First-principles data

HgPb3S4 (Pm-3m, No. 221) / SCAN (remark: doubtful: it includes the strain energy of another functional's geometry) / formation energy referenced to the Fm-3m phases of PbS and HgS: 24.17 meV/atom